DFT results

Q: What does r2SCAN+rVV10//rev-vdW-DF2 give for Pt(CH3)3Cp adsorbed on Si-terminated PtSi(011) (axes b < a < c) precovered with 3.8 CH3 per nm² (1.58 nm² cell) (remark: the same calculation in rev-vdW-DF2 missed its lab check on clean surfaces)?
A: The formation energy (against Pt(CH3)3Cp(g)) is -1.93 eV.

Task: estimate the RPBE result for a 6-atom silver nucleus on the clean RuAl(110) surface (lowest form found, unreacted with the surface) (remark: the same calculation in r2SCAN+rVV10 missed its lab check; a larger cell may hold a lower, longer shape).
Answer: cluster binding energy per atom vs. separated adatoms on the surface (positive = bound) 0.16 eV, E_detach (one atom to an isolated adatom) 0.30 eV, energy per metal atom referenced to the bulk phase of the metal -0.14 eV, mean adsorption energy per atom relative to free atoms (positive = exothermic) 2.16 eV, binding energy relative to separate adsorbed clusters of 4 and 2 atoms (positive if bound) 0.37 eV and binding energy relative to separate adsorbed clusters of 3 and 3 atoms (positive if bound) 0.49 eV

Task: estimate the PBEsol at r2SCAN's lattice result for a C–O defect pair (CSi–OC) in 3C-SiC (F-43m) (3C polytype, charge +2, C3v symmetry).
Answer: average distance between the defect C atom and 3 neighboring C atoms 1.517 Å and average O–Si bond length over 3 bonds to the defect O 1.846 Å

Q: What does DFT (PBEsol) give for iron-doped wurtzite GaN (4.17% of cation sites) (stress-free, one quasi-random Ga46Fe2N48 cell, single domain) (remark: not checked against measurements)?
A: The elastic constant C11 is 338 GPa, the elastic constant C12 is 129 GPa, the elastic constant C13 is 96 GPa, the elastic constant C33 is 374 GPa and the elastic constant C44 is 89 GPa.